DFT results

r2SCAN+rVV10 gives an adsorbed W monomer on Si(100)-(2×1) with one Cl at each end of every surface dimer a shortest interatomic distance to Si at the top of the lowest hopping barrier of 2.26 Å, an adatom height at the transition state of the easiest hop, relative to the clean surface's outermost atom of -2.09 Å and an abs(μ_spin) on the adatom (Hirshfeld, easiest-hop saddle) of 0.00 Bohr magnetons.